First-principles data

AM05 gives Pd$_4$NiAgIn$_6$ [I4/mmm] a calculated band gap of 0.0 eV.
r2SCAN gives KRhF$_6$ [R-3] (+2% biaxial strain in the (10-10) plane) a net moment of 0.2 μB per atom.
sX-LDA predicts that CuAg$_3$C$_4$N$_4$S$_4$ [P1] has a calculated band gap of 3.5 eV.
SevenNet-0 (machine-learned potential) predicts that La4In5Se13 [Pbam] (on the lattice of La4In5S13) has a bulk modulus of 90 GPa.
HSE06 predicts that W$_2$TiMoTe$_8$ [Pmm2] has a density of states within about 0.4 eV of the Fermi level of 0.265 states/eV per atom.
HSE06 gives Pb$_2$HgSn$_3$S$_6$ [C2/m] (remark: doubtful) a hole mass (harmonic mean over directions) of 0.348 m_e.
PET-OMat-S (machine-learned potential) predicts that Eu3MgPt4 [P4/mmm] has an energy of formation of -0.9 eV per atom.
PBEsol+SOC gives TiNi3SiGe [P-6m2] (at 6 GPa) a density of states within about 0.2 eV of the Fermi level of 0.699 states/eV per atom.
WC gives HfOs$_4$Zn$_2$Ge [P4/mmm] a volume of 14 Å³ per atom.
MACE-MPA-0 (machine-learned potential) gives Fe$_2$CoPt$_2$Ni$_3$ [Pmmm] (remark: without LO-TO splitting) a top optical phonon of 237 cm⁻¹.
MS1 predicts that Zr2BiSb3 [Fmm2] has a density of states within about 0.2 eV of the Fermi level of 0.244 states/eV per atom.
r2SCAN predicts that SrGeS$_2$ [P4/mmm] has an elastic Debye temperature of 343.2 K.
r2SCAN+D3(BJ) predicts that triclinic In<sub>4</sub>S<sub>2</sub>SeTe [P1, #1] (Cm ordering, 30% unlike pairs) has a calculated band gap of 0.9 eV.
MACE-MPA-0 (machine-learned potential) gives Cs$_4$CdZnSn$_2$ [C2/m] (remark: doubtful: it relaxed to a cell whose proportions differ from the given one's by over 8%; without LO-TO splitting) a top optical phonon of 180 cm⁻¹.
PBEsol+D3 gives Ga3Al2As4Sb [Cm] (remark: doubtful: it includes the strain energy of another functional's geometry) an energy of formation of -0.3 eV per atom.
MACE-MPA-0 (machine-learned potential) predicts that FeAl$_6$Ge$_2$ [P-62m] has a volume of 16 Å³ per atom.